Simulation summary

| Formula | System | Functional | Remark | Result |
|---|---|---|---|---|
| bixbyite-structure In₂O₃(111) after fluorination, 10.1 F·nm⁻² | etch step *InF4 + HCl(g) → *InF4-Cl + H (on 1 F) (HCl splitting its H-Cl bond), computational cell spanning 1.78 nm² in the surface plane | HSE06-D3(BJ)//r2SCAN+rVV10 | one edge is a state of the slab's back; the surface has many forms, and lower ones may exist | calculated gap of the thin slab with its surface states (before the step) 2.50 eV; highest occupied level of the slab (before the step, relative to vacuum) -8.45 eV; lowest unoccupied level of the slab (before the step, relative to vacuum) -5.96 eV; calculated gap of the thin slab with its surface states (at the transition state) 2.50 eV |
| (101) surface of α-cristobalite SiO₂ with 4.9 Q³ silanols per nm² | reaction O-SiH2(NEt2)* + H2O → O-SiH(NEt2)(OH)* + H2 (co-reactant's ligand exchange; following O-H* + SiH2(NEt2)2 → O-SiH2(NEt2)* + HNEt2; the grafted Si is bonded to one O of the surface), calculated in a cell of 1.63 square nanometers | HSE06-D3(BJ)//r2SCAN+rVV10 | - | calculated gap of the thin slab with its surface states (before the step) 6.03 eV; highest occupied level of the slab (before the step, relative to vacuum) -6.91 eV; lowest unoccupied level of the slab (before the step, relative to vacuum) -0.88 eV; calculated gap of the thin slab with its surface states (at the transition state) 5.65 eV; calculated gap of the thin slab with its surface states (after the step, with any gaseous product gone) 5.74 eV; highest occupied level of the slab (after the step, with any gaseous product gone, relative to vacuum) -6.63 eV |
| Si(100)-2×1 fully terminated by H–Si–Si–H dimers | reaction Si-H* + Mg(EtCp)2 → Si-Mg(EtCp)* + EtCpH (ligand exchange on a hydrogen-ended surface), calculated in a cell of 1.18 square nanometers | HSE06-D3(BJ)//r2SCAN+rVV10 | its k-points omit Γ, so the gap may be too wide | calculated gap of the thin slab with its surface states (before the step) 2.12 eV; highest occupied level of the slab (before the step, relative to vacuum) -5.50 eV; lowest unoccupied level of the slab (before the step, relative to vacuum) -3.38 eV; calculated gap of the thin slab with its surface states (at the transition state) 2.10 eV; calculated gap of the thin slab with its surface states (after the step, with any gaseous product gone) 2.13 eV; highest occupied level of the slab (after the step, with any gaseous product gone, relative to vacuum) -5.16 eV |
| monoclinic HfO₂(001) hydroxylated to 7.6 bridging OH/nm² | reaction O-H* + O-SiH(NMe2)2* → (O)2SiH(NMe2)* + HNMe2 (later ligand exchange; following O-H* + SiH(NMe2)3 → O-SiH(NMe2)2* + HNMe2; the grafted Si is bonded to one O of the surface), calculated in a cell of 1.06 square nanometers | HSE06-D3(BJ)//r2SCAN+rVV10 | - | calculated gap of the thin slab with its surface states (before the step) 4.68 eV; highest occupied level of the slab (before the step, relative to vacuum) -5.93 eV; lowest unoccupied level of the slab (before the step, relative to vacuum) -1.25 eV; calculated gap of the thin slab with its surface states (at the transition state) 4.27 eV; calculated gap of the thin slab with its surface states (after the step, with any gaseous product gone) 5.49 eV; highest occupied level of the slab (after the step, with any gaseous product gone, relative to vacuum) -6.80 eV |
| H/Ge(110) at a coverage of one H on every top-layer Ge atom | etch step Br2(g) → Br (on a further Ge) + Br (on the site's own Ge), with the surface's Ge-Ge and Ge-Ge parted, and Ge-H formed (the first reaction of Br2 near the Ge-Ge chain bond of (*Ge)(*GeH)2GeH), computational cell spanning 1.36 nm² in the surface plane | r2SCAN+rVV10 | its k-points omit Γ, so the gap may be too wide | calculated gap of the thin slab with its surface states (before the step) 2.13 eV; calculated gap of the thin slab with its surface states (at the transition state) 1.28 eV; calculated gap of the thin slab with its surface states (with the products adsorbed) 1.24 eV |